Formula & Symmetry & Theory & Result \\
\hline
GaRhS3 & Pnma & r2SCAN shifted to the HSE06 gap & na(589 nm) 2.87; refractive index n along [010] at λ = 589 nm 3.15; refractive index nc at 589 nm 2.94 \\
BiO₈P₂Sc & P-3m1 & r2SCAN meta-GGA & r2SCAN band gap before spin-orbit correction 4.08 eV \\
FeGe₂LiO₆ & C2/c & r2SCAN+U & elastic constant C44 71.1 GPa; elastic constant C55 38.1 GPa; elastic constant C66 56.9 GPa; elastic constant C15 41.4 GPa; elastic constant C25 29.1 GPa; elastic constant C35 15.8 GPa \\
In₃Sn & P4/mmm & r2SCAN meta-GGA & interband contribution to ε2 at 3 eV 5.6; interband contribution to ε2 at 5 eV 1.1 \\
Hf₄MnNiP₂ & Pm & r2SCAN meta-GGA & mean atomic volume 16.5 Å³/atom \\
O₇PdY₄ & P-1 & r2SCAN meta-GGA & mean atomic volume 13.3 Å³/atom \\
Ca2AcCuS4 & Cmcm & r2SCAN meta-GGA & electron effective mass m* 0.52 mₑ \\
TaIrAu & Imm2 & r2SCAN meta-GGA & elastic constant C44 160 GPa; elastic constant C55 77.7 GPa; elastic constant C66 155 GPa \\
CaHfWO6 & P-31c & r2SCAN meta-GGA & magnitude of the O quadrupole coupling constant 0.781 MHz; highest nuclear quadrupole resonance frequency of oxygen 0.232 MHz \\
Mg₄Rh₅Y & P4/mmm & r2SCAN meta-GGA & electric field gradient (EFG) Vzz at yttrium nuclei -4.20 ×10²¹ V/m²; quadrupole asymmetry parameter for yttrium 0.00 \\
Ca4Ni3Bi8 & P-4m2 & r2SCAN+rVV10 & interband contribution to ε2 at 3 eV 4.9; interband contribution to ε2 at 5 eV 7.2 \\
NiRh4ZnIn2 & P4/mmm & r2SCAN meta-GGA & L* 81; colour parameter a* 1; b* coordinate in CIELAB colour space 2; chroma in the CIE L*a*b* colour space 2 \\